r²SCAN+rVV10 gives HgTa$_{3}$Te$_{6}$ (P$\bar{3}$m1) a calculated density of 9.01 g/cm3, an energy above the convex hull of competing phases of 53 meV atom⁻¹, a cohesive energy (E$_{coh}$) of 4.41 eV per atom and a DOS at the Fermi level of 0.53 per eV per atom.
optB86b-vdW predicts that KSnAs (P63mc) has a calculated density of 4.11 g/cm3.